{"compound": "Heusler TiCo2Sn", "space_group": "Fm-3m", "system": "(110) surface, 8.5 Å film", "method": "PBEsol", "work function [eV]": 4.33}
{"compound": "Sn3Si13", "space_group": "Cm", "system": "Co substituting for Si (site 5 of 13), 1 in 26", "method": "MS-PBEl", "remark": "doubtful: it includes the strain energy of another functional's geometry", "ΔE_sub [eV]": 1.82}
{"compound": "calcium niobium nitride Ca₂NbN₃", "space_group": "C2/c", "method": "PET-OMat-S (machine-learned potential)", "remark": "without LO-TO splitting", "maximum zone-center phonon frequency (no LO-TO splitting) [cm⁻¹]": 720}
{"compound": "HPN₂(100) slab", "space_group": "P2₁2₁2₁", "system": "7.0 Å thick film", "method": "HSE06", "remark": "doubtful: it includes the strain energy of another functional's geometry", "E_surf [J m⁻²]": 2.13}
{"compound": "intermetallic PtNi₈(100) slab", "space_group": "I4/mmm", "system": "11.2 Å thick film", "method": "r²SCAN", "work function [eV]": 4.30}
{"compound": "Pb₃Sn₂Se₂Te₃(112̄0) slab", "space_group": "R3m", "system": "4.4 Å thick film", "method": "r²SCAN", "electron affinity χ [eV]": 3.39}
{"compound": "K2Pd2CoS4", "space_group": "Fmmm", "system": "(110) surface, 5.3 Å film", "method": "HISS", "remark": "doubtful: this k-mesh is coarse for a metal", "electron affinity χ [eV]": 2.71}
{"compound": "Sr2PtZn7", "space_group": "P-4m2", "system": "neutral Zn vacancy (site 5 of 5), 30-atom cell", "method": "WC", "electronic density of states near the Fermi level (within about 0.4 eV) [states/eV per atom]": 0.447}
{"compound": "scandium niobium silicide ScNb₂Si₂", "space_group": "P4/mbm", "system": "(100) surface, 6.9 Å thick film", "method": "PBEsol", "E_surf [J m⁻²]": 2.74}
{"compound": "calcium iron iridium phosphide CaFeIrP₂", "space_group": "I4̄m2", "system": "neutral phosphorus on the iron site (P(Fe)), cell size N_atoms = 25", "method": "v2-sregTM", "electronic density of states near the Fermi level (within about 0.4 eV) [states/eV per atom]": 0.445}
{"compound": "intermetallic TaNb₂Mo₁₃", "space_group": "P4/mmm", "method": "MACE-MPA-0 (machine-learned potential)", "volume [Å3/atom]": 16.1}
{"compound": "Y₄Sb₂PBi", "space_group": "P4/mmm", "method": "PET-OMat-S (machine-learned potential)", "GH [GPa]": 34.56, "Hill-averaged Young's modulus [GPa]": 87.01, "highest Γ-point phonon frequency of the simulation cell [cm⁻¹]": 177.1, "energy relative to the composition-weighted average of Y₄Sb₃Bi and Y₄P₃Bi in their Pm3̄m forms [meV per atom]": 45.48, "Poisson's ratio (Voigt–Reuss–Hill average)": 0.259, "vL (polycrystal) [km s⁻¹]": 4.182}